Simulation summary

* 4H-SiC, $\mathrm{Ag_{Si}}$ center, 4H polytype, charge +1, spin 1, on the hexagonal site of Si, about C1 symmetry, nucleus: C with 4 Si at 1.87 to 1.89 Å, 2.9 Å from the atom with the most spin: DD-PBE0 on HSE06 geometries isotropic ¹³C hyperfine coupling a 7.04 MHz, axial ¹³C hyperfine coupling b (A∥ = a + 2b) 2.45 MHz, net spin on the atom (in its Voronoi cell) 0.043 electrons
* C (Fd-3m), Al on C's site next to a vacancy of C, charge 0, spin 1/2, about Cs symmetry, nucleus: C with 4 C at 1.54 to 1.56 Å, 2.46 Å from the atom with the most spin: DD-PBE0 on HSE06 geometries isotropic ¹³C hyperfine coupling a 11.9 MHz, axial ¹³C hyperfine coupling b (A∥ = a + 2b) 2.81 MHz, net spin on the atom (in its Voronoi cell) 0.019 electrons